Crystal & Symmetry & System & Functional & Remark & Result \\
\hline
orthorhombic Lu$_4$CO$_3$ & Cmmm, orthorhombic & - & DFT (PBEsol) & - & electronic density of states near the Fermi level (within about 0.2 eV) 0.256 states/eV per atom \\
rhombohedral Al$_4$CuCo$_2$Pt & R$\bar{3}$m, rhombohedral & - & BLYP & doubtful: it includes the strain energy of another functional's geometry & ΔH$_f$ -0.54 eV atom⁻¹ \\
Ta4Re & I4/m & at 5 GPa & r2SCAN meta-GGA & - & volumetric strain -2.040 % \\
cubic Sr & Im$\bar{3}$m, cubic & biaxially strained by +1.5% in the (111) plane, cell otherwise fixed & r2SCAN meta-GGA & - & average nearest-neighbor distance 4.167 Å; distance from strontium to the closest atom in its first coordination shell 4.167 Å; largest Sr–ligand distance in the first coordination shell 4.223 Å \\
hexagonal AlZn$_3$Sr$_2$ & P$\bar{6}$m2, hexagonal & +1% isotropic strain within the (11$\bar{2}$0) plane & r2SCAN meta-GGA & - & electronic density of states near the Fermi level (within about 0.2 eV) 0.605 states/eV per atom \\
monoclinic CsPF$_4$ & C2, monoclinic & - & SCAN+rVV10 & doubtful & reciprocal of the direction-averaged inverse hole effective mass 5.333 m_e \\
triclinic SnSr$_2$Ba$_2$S$_5$ & P1, triclinic & P1 ordering, 44% unlike pairs & HSE06 hybrid DFT & doubtful: it includes the strain energy of another functional's geometry & ΔE relative to the Cm configuration -15.73 meV/atom \\
monoclinic Sn$_4$CdPbS$_6$ & P2/m, monoclinic & - & DFT (PBEsol) & - & V/N 23.4 Å3/atom \\